Q: What does ωB97M-V/SMD//B3LYP-D4 give for the aqueous cleavage of the Si-Si bond of SiH(OH)-Si on an edge of a ten-atom silicon cage capped with H, as on a (100) face (a cluster model of silicon), by water (helped by H$_{3}$PO$_{4}$) (3 extra explicit H2O, [etchant] = 1 M, associative pathway) (remark: this method missed its lab check)?
A: The relative electronic energy of the product complex (separated reactants set to zero) is -107.2 kJ/mol.

Q: What does ωB97M-V/SMD//B3LYP-D4 give for the splitting of Si(OH)$_{3}$-OH at its Si-O bond by HF$_{2}$⁻ dissolved in water (6 extra explicit H2O, [etchant] = 1 M, associative pathway) (remark: this method missed its lab check)?
A: The relative electronic energy of the product complex (separated reactants set to zero) is -67.9 kJ/mol.

Task: estimate the ωB97M-V/SMD//B3LYP-D4 result for Ga-O bond breaking by HF$_{2}$⁻(aq) in Ga$_{2}$O$_{3}$ modeled as a GaCl$_{2}$(H$_{2}$O)-OGa(OH)$_{2}$(H$_{2}$O) cluster (pathway with the entering group first bound to the metal, at 1 M etchant with 3 more explicit waters) (remark: this method missed its lab check; includes the metal's uptake of water; the metal may hold too few waters; forms with a further bridge, which can be much lower, were left out).
Answer: relative electronic energy of the product complex (separated reactants set to zero) -96.5 kJ/mol

Q: What does ωB97M-V/SMD//B3LYP-D4 give for the aqueous cleavage of the B-O bond of B(OH)2-OSi(OH)3 (a cluster model of borosilicate glass) by OH⁻ (2 further explicit waters, etchant at 1 mol/L, associative path) (remark: this method missed its lab check)?
A: The relative electronic energy of the product complex (separated reactants set to zero) is -99.8 kJ/mol.

Task: estimate the ωB97M-V/SMD//B3LYP-D4 result for the breaking of the germanium–germanium bond in GeH$_{2}$(OH)-GeH$_{3}$ (a molecular model of germanium) by the OH⁻ anion with the N(CH$_{3}$)$_{4}$⁺ cation in water (3 additional explicit water molecules, 1 M preassociated etchant, associative pathway) (remark: this method missed its lab check).
Answer: relative electronic energy of the product complex (separated reactants set to zero) -49.5 kJ/mol

Task: estimate the ωB97M-V/SMD//B3LYP-D4 result for the aqueous cleavage of the Zn-O bond of Zn(OH)(H2O)2-OSn(OH)3 (a cluster model of an oxide of In, Ga, Zn or Sn, such as IGZO or ITO) by H2O2 (keeping its O-O bond) (pathway with the entering group first bound to the metal, at 1 M etchant with 3 more explicit waters) (remark: this method missed its lab check; includes the metal's uptake of water; the metal may hold too few waters; forms with a further bridge, which can be much lower, were left out).
Answer: relative electronic energy of the product complex (separated reactants set to zero) -134.5 kJ/mol

Q: What does ωB97M-V/SMD//B3LYP-D4 give for acid hydrolysis of the Si–C bond in the low-k organosilicate cluster model Si(OH)$_{3}$-CH$_{3}$ by aqueous H$_{3}$O⁺ (dissociative route in 1 M etchant with 2 extra explicit solvent waters) (remark: this method missed its lab check; probably too high, as the hydronium must stay beside the bond)?
A: The relative electronic energy of the product complex (separated reactants set to zero) is -104.0 kJ/mol.

Q: What does ωB97M-V/SMD//B3LYP-D4 give for F⁻-induced Si-Ge bond rupture with NH$_{4}$⁺ present in the Si(OH)$_{3}$-GeH$_{3}$ cluster model of SiGe in aqueous media (3 additional explicit water molecules, 1 M preassociated etchant, associative pathway) (remark: this method missed its lab check)?
A: The relative electronic energy of the product complex (separated reactants set to zero) is -133.3 kJ/mol.

Q: What does ωB97M-V/SMD//B3LYP-D4 give for HF-mediated Si–O bond scission in the SiO$_{2}$ model cluster Si(OH)$_{3}$-OSi(OH)$_{3}$ in water (2 extra explicit H2O, [etchant] = 1 M, associative pathway) (remark: this method missed its lab check)?
A: The relative electronic energy of the product complex (separated reactants set to zero) is -61.1 kJ/mol.

Q: What does ωB97M-V/SMD//B3LYP-D4 give for the aqueous reaction of HF$_{2}$⁻ and NH$_{4}$⁺ with Si(NHSiH$_{3}$)(OH)$_{2}$-NHSiH$_{3}$ (a model cluster for Si3N4) that breaks the Si–N bond (3 additional explicit water molecules, 1 M preassociated etchant, associative pathway) (remark: this method missed its lab check)?
A: The relative electronic energy of the product complex (separated reactants set to zero) is -92.2 kJ/mol.

Task: estimate the ωB97M-V/SMD//B3LYP-D4 result for HF$_{2}$⁻-mediated Si–O bond breaking with NH$_{4}$⁺ participation in the SiO$_{2}$ model compound Si(OSiH$_{3}$)(OH)$_{2}$-OH in water (3 additional explicit water molecules, 1 M preassociated etchant, associative pathway) (remark: this method missed its lab check).
Answer: relative electronic energy of the product complex (separated reactants set to zero) -65.1 kJ/mol